HSE06 run on Ti5Nb2O14 in Cmmm finished: calculated energy band gap = 0.00 eV
r2SCAN run on CaMgAgGa2 in I-4m2 finished: Bader partial charge averaged over Ca sites = 1.39 e, Bader partial charge averaged over Mg sites = 1.50 e, Bader partial charge averaged over Ag sites = -0.88 e, Bader partial charge averaged over Ga sites = -1.00 e
r2SCAN with spin–orbit coupling run on paraelectric LiTaO3 finished: energy separation of the spin-split valence bands = 0.00 meV, spin-splitting parameter α of the valence band = 0.00 eV Å, SOC-induced conduction-band spin splitting = 0.00 meV, conduction-band spin-splitting coefficient α = 0.00 eV Å
r2SCAN run on Li5ScO4 in P2/m finished: E_above_hull = 27 meV per atom, cohesive energy per atom = 4.79 eV/atom, ρ_calc = 2.73 g/cm^3
r2SCAN run on Ca3Pt8Ag in R3m finished: ε2 at 3 eV excluding the intraband (Drude) term = 11, ε2 at 5 eV excluding the intraband (Drude) term = 6.1
r2SCAN run on Cs3OsF7 in P4/mbm finished: electron DOS effective mass = 7.2 m₀, effective density of states in the conduction band at room temperature = 4.8e+20 cm^-3, gap to the next-higher conduction band in the same spin channel = 0.00 eV, energy offset to the CBM of the other spin channel = 2.41 eV, m*_DOS,h = 21 m₀, effective DOS Nv (T = 300 K) = 2.3e+21 cm^-3
r2SCAN run on Pd6Cu5Te in Immm finished: resistivity–mean free path product along the worst axis = 21.7 ×10⁻¹⁶ Ω m²
r2SCAN run on Sc4Mg3Al in R-3m finished: ε2 at 3 eV excluding the intraband (Drude) term = 7.8, ε2 at 5 eV excluding the intraband (Drude) term = 8.0
r2SCAN run on NaCoTiSe3 in P2_1/m finished: energy separation to the next valence band of the same spin = 0.16 eV
r2SCAN run on Ni3AuP8 in R-3 finished: optical absorption per unit volume of a small spherical particle in water between 400 and 700 nm = 6.6 μm²/μm³, optical absorption per unit volume of a small spherical particle in water between 700 and 1350 nm = 2.2 μm²/μm³
r2SCAN run on KCuSc2S4 in Cmcm finished: NN Cu–S separation = 2.27 angstrom, NN Sc–S separation = 2.57 angstrom, NN K–S separation = 3.00 angstrom
r2SCAN+rVV10 run on Fr3OAt in P6_3/mmc finished: calculated minimum direct band gap = 1.47 eV, calculated band-gap energy (incl. SOC) = 1.39 eV, calculated minimum direct band gap with spin-orbit coupling = 1.45 eV
r2SCAN run on Hf2IrIn in P4/mmm finished: ε2 at 0.5 eV excluding the intraband (Drude) term = 25, ε2 at 0.75 eV excluding the intraband (Drude) term = 29, ε2 at 1 eV excluding the intraband (Drude) term = 33, ε2 at 1.25 eV excluding the intraband (Drude) term = 28, ε2 at 1.5 eV excluding the intraband (Drude) term = 26, ε2 at 2 eV excluding the intraband (Drude) term = 19
r2SCAN run on Hf4AuGeN2 in P-6m2 finished: shear modulus G = 89.9 GPa, Young modulus = 232 GPa, negative ratio of transverse to axial strain = 0.29, ρ_calc = 13.5 g/cm^3, bulk modulus = 186 GPa, universal anisotropy index A^U = 0.06
r2SCAN run on Sc4PS4 in I4/m finished: principal component of the electric field gradient at the sulfur site = -2.26 ×10²¹ V/m², EFG asymmetry (S) = 0.02, magnitude of e²qQ/h at the S site = 3.80 MHz, highest-frequency S NQR line = 1.90 MHz
r2SCAN run on Mg3Au4In4 in Immm finished: average Bader volume per Mg atom = 6.7 Å^3, average Bader volume per Au atom = 29.7 Å^3, average Bader volume per In atom = 22.1 Å^3